When a Ga atom (bonded to 4 O; 3.09 Å from the defect) at interstitial H (charge -1; as H on metal; nearest metals In at 1.9 Å, In at 2.1 Å, Ga at 3.1 Å, Ga at 3.1 Å and Zn at 3.4 Å) in amorphous InGaZnO4 of low density (5.24 g/cm³) is calculated with LAK on r2SCAN geometries (remark: such values missed their lab check; a learned potential made the glass; usually not the lowest form at this charge), the ⁷¹Ga NMR quadrupolar coupling parameter C_Q is 15.3 MHz. When a Ga atom (bonded to 5 O at 1.82 to 2.23 Å) in Ga2O3 (amorphous) (quenched sample no. 3, free of defects) is calculated with LAK on r2SCAN geometries (remark: such values missed their lab check; a learned potential made the glass), the ⁷¹Ga NMR quadrupolar coupling parameter C_Q is -20.4 MHz. When a Ga atom (bonded to 5 O; 3.74 Å from the defect) at interstitial H (charge +1; as a hydroxyl; nearest metals Zn at 2.5 Å, Zn at 2.5 Å, Zn at 2.5 Å, Ga at 3.2 Å and Ga at 3.2 Å) in amorphous mixed oxide of indium, gallium and zinc in the atomic proportions 1:2:1 is calculated with LAK on r2SCAN geometries (remark: such values missed their lab check; a learned potential made the glass), the ⁷¹Ga NMR quadrupolar coupling parameter C_Q is 9.8 MHz. When a Ga atom (bonded to 4 O; 3.23 Å from the defect) at interstitial H (charge -1; as H on metal; nearest metals In at 1.9 Å, In at 1.9 Å, Ga at 2.7 Å, Zn at 3.0 Å and Zn at 3.0 Å) in amorphous mixed oxide of indium, gallium and zinc in the atomic proportions 3:1:1 is calculated with DFT-r2SCAN (remark: such values missed their lab check; a learned potential made the glass; usually not the lowest form at this charge; includes a lasting rearrangement of the glass), the ⁷¹Ga NMR quadrupolar coupling parameter C_Q is -19.5 MHz and the asymmetry ηQ of the quadrupole coupling tensor is 0.18. We ran DFT-r2SCAN on a Ga atom (bonded to 5 O; 3.63 Å from the defect) at interstitial H (charge -1; as H on metal; nearest metals Ga at 1.7 Å, Zn at 1.7 Å, In at 3.0 Å, Ga at 3.0 Å and In at 3.2 Å) in amorphous mixed oxide of indium, gallium and zinc in the atomic proportions 2:2:1 (remark: such values missed their lab check; a learned potential made the glass; usually not the lowest form at this charge; includes a lasting rearrangement of the glass) and found that its ⁷¹Ga NMR quadrupolar coupling parameter C_Q is 16.5 MHz and its asymmetry ηQ of the quadrupole coupling tensor is 0.33. We ran HSE06 on r2SCAN geometries on a Ga atom (bonded to 4 O; 3.81 Å from the defect) at interstitial H (charge -1; as H on metal; nearest metals Ga at 1.7 Å, Ga at 1.8 Å, Ga at 2.3 Å, Ga at 2.8 Å and In at 3.3 Å) in amorphous InGaO_x (In/Ga = 1/5) (remark: such values missed their lab check; a learned potential made the glass; usually not the lowest form at this charge) and found that its ⁷¹Ga NMR quadrupolar coupling parameter C_Q is -19.3 MHz. When a Ga atom (bonded to 4 O at 1.79 to 1.89 Å) in amorphous GaZnO_x (Ga/Zn = 1/1) (quenched sample no. 1, free of defects) is calculated with DFT-r2SCAN (remark: such values missed their lab check; a learned potential made the glass; the sign means little, as η is near 1), the ⁷¹Ga NMR quadrupolar coupling parameter C_Q is -19.3 MHz and the asymmetry ηQ of the quadrupole coupling tensor is 0.98. When a Ga atom (bonded to 4 O; 3.87 Å from the defect) at an O vacancy (charge +2; the missing O was bonded to 1 In, 1 Ga and 1 Zn; nearest metals In at 2.2 Å, Ga at 2.5 Å, Zn at 2.7 Å, Zn at 3.0 Å and Ga at 3.8 Å) in amorphous In-Ga-Zn oxide (In:Ga:Zn = 1:3:2) is calculated with DFT-r2SCAN (remark: such values missed their lab check; a learned potential made the glass; includes a lasting rearrangement of the glass), the ⁷¹Ga NMR quadrupolar coupling parameter C_Q is -18.2 MHz and the asymmetry ηQ of the quadrupole coupling tensor is 0.38. When a Ga atom (bonded to 4 O; 2.44 Å from the defect) at interstitial H (charge -1; as a hydroxyl; nearest metals Ga at 2.4 Å, Ga at 2.4 Å, Ga at 2.6 Å, In at 2.9 Å and In at 3.1 Å) in amorphous InGaO_x (In/Ga = 1/1) is calculated with LAK on r2SCAN geometries (remark: such values missed their lab check; a learned potential made the glass; it may ionize in a larger cell; metals trap two of the electrons, and in HSE06 such forms are almost never as stable as charge +1; includes a lasting rearrangement of the glass), the ⁷¹Ga NMR quadrupolar coupling parameter C_Q is -26.1 MHz. When a Ga atom (bonded to 4 O; 3.80 Å from the defect) at an O vacancy (charge +2; the missing O was bonded to 1 Ga and 3 Zn; nearest metals Zn at 2.0 Å, Zn at 2.5 Å, Zn at 2.7 Å, Ga at 2.8 Å and Ga at 3.1 Å) in amorphous In-Ga-Zn oxide (In:Ga:Zn = 1:3:6) is calculated with DFT-r2SCAN (remark: such values missed their lab check; a learned potential made the glass; includes a lasting rearrangement of the glass), the ⁷¹Ga NMR quadrupolar coupling parameter C_Q is -15.1 MHz and the asymmetry ηQ of the quadrupole coupling tensor is 0.33. When a Ga atom (bonded to 4 O at 1.80 to 1.91 Å) (the lower in coupling of 2 such) in amorphous mixed oxide of indium, gallium and zinc in the atomic proportions 2:1:1 (quenched sample no. 1, free of defects) is calculated with LAK on r2SCAN geometries (remark: such values missed their lab check; a learned potential made the glass), the ⁷¹Ga NMR quadrupolar coupling parameter C_Q is 16.3 MHz.